Simulation summary

r²SCAN gives tetragonal Th$_3$In$_5$Po$_2$ (space group I4/mmm) an energy relative to competing phases of -4 meV/atom and a DOS(E$_F$) of 0.37 per eV per atom.